When CaSr₃K₂Rb₂Sb₄ (No. 42) is calculated with hybrid DFT (HSE06) (remark: doubtful: it includes the strain energy of another functional's geometry), the formation energy referenced to the P4mm phases of RbKCa₂Sb₂ and RbKSr₂Sb₂ is 2.097 meV/atom.
We ran DFT (LDA) on CaSrKRbSb₂ (No. 25) (remark: doubtful: it includes the strain energy of another functional's geometry) and found that its formation energy referenced to the P4mm phases of RbKCa₂Sb₂ and RbKSr₂Sb₂ is 10.29 meV/atom.